Computed values

Task: estimate the DFT-LDA result for SiGe7 (P-43m) (+1.6% biaxial strain in the (111) plane, other dimensions held) (remark: without LO-TO splitting).
Answer: top optical phonon 379 cm-1

Q: What does DFT (PBEsol) give for ordered Sn<sub>0.5</sub>Ge<sub>0.25</sub>Si<sub>0.25</sub> (P-4m2) (under an applied pressure of 6 GPa) (remark: without LO-TO splitting)?
A: The top optical phonon is 370 cm-1.

Q: What does DFT (PBE) give for a two-dimensional (2D) nanosheet of boron nitride (BN) (under an in-plane biaxial strain of +3%) (remark: without LO-TO splitting)?
A: The top optical phonon is 1185 cm-1.

Task: estimate the MACE-MPA-0+D3(BJ) (machine-learned potential) result for LaO<sub>6</sub>Sn<sub>2</sub>Ta (R-3) (remark: without LO-TO splitting).
Answer: top optical phonon 744 cm-1

Task: estimate the DFT (PBEsol) result for delafossite silver chromite (R-3m) (remark: without LO-TO splitting).
Answer: top optical phonon 604 cm-1

Q: What does SevenNet-l3i5 (machine-learned potential) give for TiSiO4 (P2) (-3% uniaxial strain along [001]) (remark: without LO-TO splitting)?
A: The top optical phonon is 1091 cm-1.

Task: estimate the DFT (PBE) result for ordered Cd<sub>0.25</sub>Hg<sub>0.25</sub>Zn<sub>0.5</sub>S (P3m1) (under an applied pressure of 2 GPa) (remark: without LO-TO splitting).
Answer: top optical phonon 334 cm-1

Q: What does MACE-MPA-0 (machine-learned potential) give for Ba<sub>2</sub>O<sub>6</sub>TaTi (P4/mmm) (remark: without LO-TO splitting)?
A: The top optical phonon is 485 cm-1.

Q: What does revPBE+D3(BJ) give for AgBa<sub>2</sub>Sb (Fm-3m) (+3.38% shear deformation between [110] and [001]) (remark: without LO-TO splitting)?
A: The top optical phonon is 112 cm-1.

Task: estimate the PET-OMAD-S (machine-learned potential) result for AsBiN<sub>2</sub>Sr<sub>6</sub> (Fm-3m) (fixed Sr<sub>6</sub>N<sub>2</sub>BiSb cell) (remark: without LO-TO splitting).
Answer: top optical phonon 417 cm-1

Q: What does DFT (PBE) give for 15R-SiC (R3m) (remark: without LO-TO splitting)?
A: The top optical phonon is 911 cm-1.
Measurements on it find a highest zone-centre phonon of 965 cm⁻¹ (15R, Raman).

Q: What does SevenNet-l3i5 (machine-learned potential) give for AlNbO4 (P21/c) (remark: without LO-TO splitting)?
A: The top optical phonon is 767 cm-1.

Q: What does DFT (PBEsol) give for ordered Sn<sub>0.25</sub>Ge<sub>0.75</sub> (P-3m1) (under biaxial strain of +3% in the (0001) plane) (remark: without LO-TO splitting)?
A: The top optical phonon is 259 cm-1.

Task: estimate the rev-vdW-DF2 result for HfSSe (P3m1) (+1.5% uniaxial strain along [1-100], other dimensions held) (remark: without LO-TO splitting).
Answer: top optical phonon 298 cm-1

Q: What does DFT (PBE) give for FeH<sub>6</sub>Pb<sub>2</sub> (Fm-3m) (remark: without LO-TO splitting)?
A: The top optical phonon is 1605 cm-1.

Task: estimate the PET-OMAD-S (machine-learned potential) result for AuCuIn (F-43m) (remark: without LO-TO splitting).
Answer: top optical phonon 155 cm-1